ωB97M-V//ωB97X-D3(BJ) gives the gas-phase dissociation SiMeF2⁻ → SiMeF⁻ + F (remark: not checked against measurements) an energy change on dissociation at 0 K of 6.46 eV.
ωB97M-V//ωB97X-D3(BJ) predicts that In(O)H⁺ → InH⁺ + O (gas phase) (remark: not checked against measurements) has an energy change on dissociation at 0 K of 2.38 eV.
ωB97M-V//ωB97X-D3(BJ) gives the gas-phase dissociation GeH3(NEtMe)⁺ → GeH3 + NEtMe⁺ (rearranged) (remark: not checked against measurements) an energy change on dissociation at 0 K of 0.52 eV.
ωB97M-V//ωB97X-D3(BJ) predicts that the gas-phase dissociation Ta(NEtMe)⁺ (rearranged) → Ta⁺ + NEtMe (remark: not checked against measurements; a ground state's spin is unsure; an atom's spin-orbit lowering may be too small) has an energy change on dissociation at 0 K of 4.52 eV.
ωB97M-V//ωB97X-D3(BJ) gives the gas-phase dissociation CF3CHFCF3⁺ → i-C3F7⁺ + H (parent molecule: 1,1,1,2,3,3,3-heptafluoropropane) (remark: not checked against measurements) an energy change on dissociation at 0 K of 1.99 eV.
ωB97M-V//ωB97X-D3(BJ) gives the gas-phase dissociation nPr⁺ (rearranged) → C2H4⁺ + CH3 (parent molecule: propyl radical) (remark: not checked against measurements) an energy change on dissociation at 0 K of 4.16 eV.
ωB97M-V//ωB97X-D3(BJ) gives the gas-phase dissociation AlMe(Me-amd)⁺ → AlMe + Me-amd⁺ (rearranged) (Me-amd: N,N'-dimethylacetamidinato) (remark: not checked against measurements) an energy change on dissociation at 0 K of 6.63 eV.
ωB97M-V//ωB97X-D3(BJ) gives the gas-phase dissociation SnCl3(NH2)⁺ → SnCl2(NH2)⁺ + Cl (remark: not checked against measurements) an energy change on dissociation at 0 K of 1.90 eV.
ωB97M-V//ωB97X-D3(BJ) predicts that the gas-phase dissociation SiO2⁺ → SiO + O⁺ (remark: not checked against measurements) has an energy change on dissociation at 0 K of 5.46 eV.
ωB97M-V//ωB97X-D3(BJ) gives the gas-phase reaction TaF<sub>2</sub>(NH<sub>2</sub>)⁻ → TaF(NH<sub>2</sub>) + F⁻ (remark: not checked against measurements; a ground state's spin is unsure) an energy change on dissociation at 0 K of 3.71 eV.
ωB97M-V//ωB97X-D3(BJ) predicts that PtO⁺ → Pt⁺ + O in the gas phase (remark: not checked against measurements; unsure, as CCSD(T) disagrees; includes a large, rough spin-orbit shift; may be wrong, to judge by measurements) has an energy change on dissociation at 0 K of 2.70 eV.
ωB97M-V//ωB97X-D3(BJ) gives the gas-phase dissociation GeMe2(tBu)⁺ → GeMe(tBu)⁺ + CH3 (remark: not checked against measurements) an energy change on dissociation at 0 K of 3.40 eV.
ωB97M-V//ωB97X-D3(BJ) predicts that the gas-phase dissociation AsH2(NEt2)⁺ → AsH2 + NEt2⁺ (rearranged) (remark: not checked against measurements; the ion is at best metastable) has an energy change on dissociation at 0 K of -0.26 eV.
ωB97M-V//ωB97X-D3(BJ) predicts that the gas-phase dissociation B2Cl4⁺ → BCl2⁺ + BCl2 (parent molecule: diboron tetrachloride) (remark: not checked against measurements) has an energy change on dissociation at 0 K of 1.69 eV.
ωB97M-V//ωB97X-D3(BJ) gives the gas-phase dissociation Ru(Me-amd)(CO)2⁺ → Ru(CO)2 + Me-amd⁺ (rearranged) (Me-amd: N,N'-dimethylacetamidinato) (remark: not checked against measurements; a ground state's spin is unsure) an energy change on dissociation at 0 K of 5.16 eV.
ωB97M-V//ωB97X-D3(BJ) gives NH<sub>2</sub>⁻ loss from InCl(NH<sub>2</sub>)<sub>2</sub>⁻ to form InCl(NH<sub>2</sub>) in the gas phase (remark: not checked against measurements) an energy change on dissociation at 0 K of 3.44 eV.